DFT results

According to DFT-PBEsol, Mg₂ZnHgSe₄ (Cm) (+1% uniaxial strain parallel to [100]) has an energy relative to the unstrained cell of 0.468 meV/atom and a uniaxial stress, positive in tension of 0.602 GPa.

According to DFT-PBEsol, Pb₂Sn₄ZnCdTe₈ (Fmmm) has a volume of 30.0 Å³/atom.

According to HISS, SrCr₂NiF₈ (Cmmm) has a largest spin moment on one atom of 3.325 μB.

According to B3LYP, calcium dicarbide (I4/mmm) (biaxial ε_∥ = +1.5%, (001) plane) has a computed band gap of 3.24 eV.

According to DFT-PBEsol, TiMnCo₆ (P4/mmm) (biaxial ε_∥ = +1.5%, (001) plane) (remark: doubtful) has a lattice constant a of 3.518 Å, a lattice constant c of 6.942 Å, a density of 8.819 g/cm³, a mean distance to the nearest neighbour of 2.432 Å, a shortest distance from Co to its first shell of neighbours of 2.413 Å and a longest distance from Co to its first shell of neighbours of 2.531 Å.

According to rev-vdW-DF2, Ag₄SeF₂ (I4/mmm) has a mean electron mass of 0.38 m_e.

At the AM05 level, Co₂IrNi₃Ga₂ (P-4m2) (+1.5% (001) biaxial strain, out-of-plane dimension fixed) shows a net moment of 0.55 μB/atom.

At the DFT-r2SCAN level, Sr₄Sc₂C (I4₁/amd) (P = 3 GPa) shows a lattice constant a of 5.406 Å, a lattice constant c of 31.32 Å, a density of 3.284 g/cm³, a mean distance to the nearest neighbour of 2.777 Å, a shortest distance from C to its first shell of neighbours of 2.540 Å and a longest distance from C to its first shell of neighbours of 2.710 Å.

At the DFT-r2SCAN level, Sr2RuAlO6 (Fm-3m) (remark: not the ground state) shows a net moment of 0.30 μB/atom.

At the DFT (LDA) level, wurtzite aluminium antimonide shows an energy relative to the Pa-3 structure of -83.66 meV/atom.

According to DFT-PBEsol, NaUN₄ (R-3m) (remark: doubtful) has a lattice constant c of 18.00 Å.

According to DFT-r2SCAN, chalcopyrite silver aluminium diselenide (I-42d) (-1% uniaxial strain parallel to [001]) has an onset of strong absorption (10 per μm) of 3.306 eV, a reflectance at 589 nm of 21.81 %, a refractive index at 589 nm of 2.748, an extinction coefficient at 589 nm of 0.100, a refractive index at 193 nm of 2.464 and an extinction coefficient at 193 nm of 1.625. Measurements on unstrained AgAlSe2 (chalcopyrite, I-42d) find a refractive index of 2.47.

At the DFT-r2SCAN level, BiSF (P4/nmm) (lattice fixed to that of YSF) shows a computed smallest direct gap of 1.653 eV.

At the rVV10 level, Sn2ReS3Se3 (Cm) shows an energy of formation of -0.16 eV/atom.

According to r2SCAN+rVV10, BaAg2C2O6 (P-3) (on the lattice of PbAg2C2O6) (remark: doubtful) has a hole mass (harmonic mean over directions) of 2.694 m_e.

At the HISS level, NpAsS (P4/nmm) (biaxial ε_∥ = +1%, (001) plane) (remark: doubtful: the k-mesh, or the interpolation on it, may be too coarse) shows a net moment of 1.24 μB/atom.